| compound | symmetry | system | functional | remark | result |
|---|---|---|---|---|---|
| Sr2Ca2MgAg | P-1 | - | PBEsol | - | enthalpy of formation -0.1 eV per atom |
| AgLuTe$_2$ | No. 164 | - | r²SCAN | - | volume 28 Å³ per atom |
| LaPd$_6$Bi | No. 123 | neutral Pd$_{\mathrm{i}}$ center, 32-atom supercell, referenced to the pure elements | r²SCAN | - | defect formation energy 0.7 eV |
| ZrTi$_3$Zn$_8$ | No. 156 | neutral V$_{\mathrm{Ti}}$ center (next to 1 Ti, 12 Zn and 3 Zr), 36-atom simulation cell | r²SCAN | - | average DOS within approximately ±0.4 eV of the Fermi level 0.471 states/eV per atom; spin polarization P close to the Fermi level -3.90 %; cell spin magnetic moment 13.85 Bohr magnetons; largest local magnetic moment (spin contribution) 1.373 Bohr magnetons |
| LiCuAl$_2$Se$_4$ | No. 82 | Zn$_{\mathrm{Li}}$ center, 1 out of 8 | PBEsol | doubtful | substitution energy E$_{sub}$ 2.6 eV |
| ScAuOSe | No. 4 | neutral V$_{\mathrm{Au}}$ center (2-fold site), 32-atom simulation cell | r²SCAN | doubtful | cell spin magnetic moment 0.333 Bohr magnetons; largest local magnetic moment (spin contribution) 0.087 Bohr magnetons |
| Ir$_3$RhCo$_4$ | No. 160 | - | PBEsol | - | enthalpy of formation 0.1 eV per atom |
| Sr$_2$PtNi$_3$Ge$_4$ | No. 115 | neutral V$_{\mathrm{Ge}}$ center (site 1 of 3), 30-atom supercell, referenced to the pure elements | PBEsol | - | defect formation energy 2.2 eV |
| RaBiSbO$_6$ | No. 5 | - | PBEsol | - | CBM effective mass 0.42 m_0 |
| YCoSn | No. 62 | - | r2SCAN+rVV10 | - | volume 20 Å³ per atom |
| Mn$_3$Ge | No. 223 | - | HSE06 | doubtful | VRH shear modulus G 49.99 GPa; Hill-averaged Young's modulus 120.5 GPa; C$_{11}$ 166.8 GPa; C$_{12}$ 19.08 GPa; C$_{44}$ 38.32 GPa; isotropic Poisson ratio (VRH) 0.206 |
| In2Al4As3Sb3 | Cm | - | r2SCAN+D3(BJ)-ATM+SOC | - | enthalpy of formation -0.3 eV per atom |